[MACE-MPA-0 (machine-learned potential)] Sn2Ge3SeTe4 (R3m): elastic stiffness coefficient c44 = 12.26 GPa, isotropic Poisson ratio (VRH) = 0.302, polycrystalline longitudinal elastic wave velocity vl = 2.744 km s⁻¹, speed of sound (shear waves, polycrystal) = 1.461 km s⁻¹, Debye temperature derived from elastic moduli = 157.3 K